DFT results

According to r2SCAN with HSE06 band edges, a H interstitial defect in GaBaF5 (P2_12_12_1) (growth conditions most conducive to defect formation) has a formation energy with Fermi level in mid gap of 0.57 eV.
At the r2SCAN with HSE06 band edges level, the S self-interstitial in Tl3BS3 (P2_1/m) (growth conditions most conducive to defect formation) (remark: further charges may be stable) shows a formation energy with Fermi level in mid gap of 0.52 eV.
At the r2SCAN with HSE06 band edges level, Mg at the Al position in Al2C3N6 (R-3c) (Δμ from equilibrium with the host's decomposition products) (remark: further charges may be stable) shows a formation energy with Fermi level in mid gap of 0.47 eV.
At the r2SCAN with HSE06 band edges level, Al at the Be position in Sn2ZnBeAs4 (I-4) (growth conditions most conducive to defect formation) shows a formation energy with Fermi level in mid gap of 0.25 eV.